DFT results

Q: What does r2SCAN+rVV10 give for a short-circuited metal-insulator-metal stack (metal: W(110), insulator: wurtzite Zn0.67Mg0.33O(0001)) (8 cation planes thick, ordered alloy with zigzag chains of the rarer cation, bcc W strained to fit the film, single domain, at the interface that the polarization points toward) (remark: not checked against measurements; the electrode is strained by up to 5.7%; an interface reacted; the film reconstructed here)?
A: The density of atomic contacts across the interface between film-side Mg and electrode-side W is 9.8 per nm², the minimum Mg(film)–W(electrode) interatomic distance d_min is 2.96 Å and the mean contact distance between the film's magnesium and the electrode's tungsten atoms is 3.34 Å.